Simulation summary

- a-InGaZnO4 with interstitial H, H bound to a pair of In atoms at distances of 1.89 and 1.90 Å, q = -1, no O closer to H than the one at 2.68 Å: r²SCAN (remark: a learned potential made the glass; this method's wavenumbers just missed their lab check) top harmonic frequency among the H vibrations 1590 cm-1, H Bader charge -0.47 e